Computed values

low-cristobalite SiO2(101) with 4.9 OCH3 per square nanometre, etch step (*O)3Si(OCH3) + HF(g) + HF(g) → (*O)2SiF(OCH3) + *OH + HF(g) (HF breaking the Si-O back bond, with a second HF as the proton's relay), periodic slab with a lateral area of 1.63 nm² by transition-state theory on HSE06-D3(BJ)//r²SCAN+rVV10 (remark: r2SCAN+rVV10 missed its lab check on barriers; the products lie above the transition state) → log10 of the elementary-step rate constant in s⁻¹ from the adsorbed state at T = 25 °C -10.2, log10 of the elementary-step rate constant in s⁻¹ from the adsorbed state at T = 250 °C -1.2, log10 of the elementary-step rate constant in s⁻¹ from the adsorbed state at T = 600 °C 3.5